- CuMg2InS4 (space group Pmn21, orthorhombic): DD-r2SCANH with spin-orbit coupling lowest direct band-to-band transition energy minus band gap in DD-r2SCANH 0.00 eV
- BaHf(BO3)2 (space group R-3, rhombohedral): DD-r2SCANH with spin-orbit coupling lowest direct band-to-band transition energy minus band gap in DD-r2SCANH 0.00 eV
- PaTaO5 (space group C2/c, monoclinic): DD-r2SCANH with spin-orbit coupling lowest direct band-to-band transition energy minus band gap in DD-r2SCANH 0.00 eV
- BaTe2O6 (space group Cmcm, orthorhombic): DD-r2SCANH with spin-orbit coupling lowest direct band-to-band transition energy minus band gap in DD-r2SCANH 0.64 eV
- ordered In0.5Al0.5P (space group P-4m2, tetragonal): DD-r2SCANH with spin-orbit coupling lowest direct band-to-band transition energy minus band gap in DD-r2SCANH 0.25 eV
- La10Bi8O27 (space group P1, triclinic): DD-r2SCANH with spin-orbit coupling lowest direct band-to-band transition energy minus band gap in DD-r2SCANH 0.00 eV
- OsGa3 (space group P42/mnm, tetragonal): DD-r2SCANH with spin-orbit coupling lowest direct band-to-band transition energy minus band gap in DD-r2SCANH 0.25 eV
- cubic magnesium germanide: DD-r2SCANH with spin-orbit coupling lowest direct band-to-band transition energy minus band gap in DD-r2SCANH 1.27 eV
- YSbO4 (space group P-1): DD-r2SCANH with spin-orbit coupling lowest direct band-to-band transition energy minus band gap in DD-r2SCANH 0.08 eV
- CaGe6N8 (space group Imm2, orthorhombic): DD-r2SCANH with spin-orbit coupling lowest direct band-to-band transition energy minus band gap in DD-r2SCANH 0.34 eV
- ordered Ga0.5Al0.5Sb (space group P-4m2, tetragonal): DD-r2SCANH with spin-orbit coupling lowest direct band-to-band transition energy minus band gap in DD-r2SCANH 0.16 eV
- iron diboride (space group Pnma, orthorhombic): DD-r2SCANH lowest direct band-to-band transition energy minus band gap in DD-r2SCANH 0.28 eV
- Zr3O3N2 (space group Cmcm, orthorhombic): DD-r2SCANH with spin-orbit coupling lowest direct band-to-band transition energy minus band gap in DD-r2SCANH 0.14 eV
- Mg2HgZnSe4 (space group I-42m, tetragonal): DD-r2SCANH with spin-orbit coupling lowest direct band-to-band transition energy minus band gap in DD-r2SCANH 0.00 eV
- Ga4GeSb2Te (space group I-4): DD-r2SCANH with spin-orbit coupling lowest direct band-to-band transition energy minus band gap in DD-r2SCANH 0.00 eV
- InSn2I5 (space group I4/mcm, tetragonal): DD-r2SCANH with spin-orbit coupling lowest direct band-to-band transition energy minus band gap in DD-r2SCANH 0.16 eV
- pyrochlore La2Ti2O7 (space group Fd-3m): DD-r2SCANH with spin-orbit coupling lowest direct band-to-band transition energy minus band gap in DD-r2SCANH 0.00 eV
- B6As (space group R-3m): DD-r2SCANH with spin-orbit coupling lowest direct band-to-band transition energy minus band gap in DD-r2SCANH 0.13 eV
- Ga4SbP3 (space group Amm2): DD-r2SCANH with spin-orbit coupling lowest direct band-to-band transition energy minus band gap in DD-r2SCANH 0.00 eV
- HgZn2Te3 (space group Cc, monoclinic): DD-r2SCANH with spin-orbit coupling lowest direct band-to-band transition energy minus band gap in DD-r2SCANH 0.00 eV
- scheelite-type holmium orthovanadate: DD-r2SCANH (remark: 4f levels left out) lowest direct band-to-band transition energy minus band gap in DD-r2SCANH 0.00 eV
- ZnGaAsS (space group R3m, rhombohedral): DD-r2SCANH with spin-orbit coupling lowest direct band-to-band transition energy minus band gap in DD-r2SCANH 0.00 eV
- K2CuTaSe4 (space group Fddd, orthorhombic): DD-r2SCANH with spin-orbit coupling lowest direct band-to-band transition energy minus band gap in DD-r2SCANH 0.08 eV
- rock-salt magnesium sulfide: DD-r2SCANH lowest direct band-to-band transition energy minus band gap in DD-r2SCANH 1.19 eV
- AsPO5 (space group P212121, orthorhombic): DD-r2SCANH with spin-orbit coupling lowest direct band-to-band transition energy minus band gap in DD-r2SCANH 0.02 eV
- LaMoO4 (space group P21/c, monoclinic): DD-r2SCANH with spin-orbit coupling lowest direct band-to-band transition energy minus band gap in DD-r2SCANH 0.07 eV
- ZnBeTe2 (space group I-42d, tetragonal): DD-r2SCANH with spin-orbit coupling lowest direct band-to-band transition energy minus band gap in DD-r2SCANH 0.08 eV
- monoclinic AlNbO4 (space group C2/m): DD-r2SCANH with spin-orbit coupling lowest direct band-to-band transition energy minus band gap in DD-r2SCANH 0.24 eV
- In2MoO6 (space group P321, trigonal): DD-r2SCANH with spin-orbit coupling lowest direct band-to-band transition energy minus band gap in DD-r2SCANH 0.00 eV
- Cs2Pd3S4 (space group Fmmm, orthorhombic): DD-r2SCANH with spin-orbit coupling lowest direct band-to-band transition energy minus band gap in DD-r2SCANH 0.12 eV
- Ca2GaPN4 (space group Pmn21, orthorhombic): DD-r2SCANH with spin-orbit coupling lowest direct band-to-band transition energy minus band gap in DD-r2SCANH 0.00 eV
- lead metaniobate (space group C2/c, monoclinic): DD-r2SCANH with spin-orbit coupling lowest direct band-to-band transition energy minus band gap in DD-r2SCANH 0.02 eV